adsorbed SiBr₂ on Mo(110) by RPBE//rev-vdW-DF2 (remark: the same calculation in rev-vdW-DF2 missed its lab check on binding energies; some starts fell apart, so it may be short-lived) -> harmonic ΔG_ads at 200 °C, 10 Pa -1.10 eV, harmonic ΔG_ads at 300 °C, 10 Pa -0.84 eV, harmonic ΔG_ads at 400 °C, 10 Pa -0.59 eV
NO adsorbed on the ScSi (010) face terminated by scandium and silicon (c axis shortest, b axis longest) by RPBE//rev-vdW-DF2 (remark: the same calculation in rev-vdW-DF2 missed its lab check on binding energies) -> harmonic ΔG_ads at 200 °C, 10 Pa -1.46 eV, harmonic ΔG_ads at 300 °C, 10 Pa -1.22 eV, harmonic ΔG_ads at 400 °C, 10 Pa -0.97 eV
cod adsorbed on Si-terminated IrSi(011) (axes b < a < c), cod: 1,5-cyclooctadiene by r²SCAN+rVV10//rev-vdW-DF2 (remark: the same calculation in rev-vdW-DF2 missed its lab check on binding energies) -> harmonic ΔG_ads at 200 °C, 10 Pa -0.83 eV, harmonic ΔG_ads at 300 °C, 10 Pa -0.51 eV, harmonic ΔG_ads at 400 °C, 10 Pa -0.19 eV
Al(C₂H₅)F₂ on the γ-TiAl(110) surface terminated by Al by RPBE//rev-vdW-DF2 (remark: the same calculation in rev-vdW-DF2 missed its lab check on binding energies) -> harmonic ΔG_ads at 200 °C, 10 Pa 0.13 eV, harmonic ΔG_ads at 300 °C, 10 Pa 0.41 eV, harmonic ΔG_ads at 400 °C, 10 Pa 0.69 eV
Ir(211) with adsorbed cyclo-CH₂CH₂CH₂CH₂CH₂ by optB88-vdW//rev-vdW-DF2 (remark: the same calculation in rev-vdW-DF2 missed its lab check on binding energies) -> harmonic ΔG_ads at 200 °C, 10 Pa 0.31 eV, harmonic ΔG_ads at 300 °C, 10 Pa 0.56 eV, harmonic ΔG_ads at 400 °C, 10 Pa 0.79 eV
HF adsorbed on Ni/Si-terminated NiSi(111) by r²SCAN+rVV10//rev-vdW-DF2 (remark: the same calculation in rev-vdW-DF2 missed its lab check on binding energies) -> harmonic ΔG_ads at 200 °C, 10 Pa 0.66 eV, harmonic ΔG_ads at 300 °C, 10 Pa 0.85 eV, harmonic ΔG_ads at 400 °C, 10 Pa 1.04 eV
Al(CH3CH(CH2)CH3)Cl2 adsorbed on Al/Rh-terminated RhAl(110) by r²SCAN+rVV10//rev-vdW-DF2 (remark: the same calculation in rev-vdW-DF2 missed its lab check on binding energies) -> harmonic ΔG_ads at 200 °C, 10 Pa -0.88 eV, harmonic ΔG_ads at 300 °C, 10 Pa -0.59 eV, harmonic ΔG_ads at 400 °C, 10 Pa -0.31 eV
AlH₂(CH₂CHCH₂) on Al/Ir-terminated IrAl(110) by rev-vdW-DF2 (remark: this method missed its lab check on binding energies; a bond is so stretched that an adsorbate may be little more than its pieces) -> harmonic ΔG_ads at 200 °C, 10 Pa -2.41 eV, harmonic ΔG_ads at 300 °C, 10 Pa -2.15 eV, harmonic ΔG_ads at 400 °C, 10 Pa -1.89 eV
HCl adsorbed on Rh(111) by optB88-vdW//rev-vdW-DF2 (remark: the same calculation in rev-vdW-DF2 missed its lab check on binding energies) -> harmonic ΔG_ads at 200 °C, 10 Pa 0.59 eV, harmonic ΔG_ads at 300 °C, 10 Pa 0.78 eV, harmonic ΔG_ads at 400 °C, 10 Pa 0.96 eV
C₂H₄ adsorbed on Si-terminated PtSi(011) (axes b < a < c) by optB88-vdW//rev-vdW-DF2 (remark: the same calculation in rev-vdW-DF2 missed its lab check on binding energies) -> harmonic ΔG_ads at 200 °C, 10 Pa -0.48 eV, harmonic ΔG_ads at 300 °C, 10 Pa -0.22 eV, harmonic ΔG_ads at 400 °C, 10 Pa 0.04 eV
NiCl₂(ads) on NiSi₂(111) with Si termination by RPBE//rev-vdW-DF2 (remark: the same calculation in rev-vdW-DF2 missed its lab check on binding energies) -> harmonic ΔG_ads at 200 °C, 10 Pa -0.90 eV, harmonic ΔG_ads at 300 °C, 10 Pa -0.64 eV, harmonic ΔG_ads at 400 °C, 10 Pa -0.40 eV
atomic Cl adsorbed on Co/Si-terminated CoSi2(110) by RPBE//rev-vdW-DF2 (remark: the same calculation in rev-vdW-DF2 missed its lab check on binding energies) -> harmonic ΔG_ads at 200 °C, 10 Pa -1.90 eV, harmonic ΔG_ads at 300 °C, 10 Pa -1.69 eV, harmonic ΔG_ads at 400 °C, 10 Pa -1.49 eV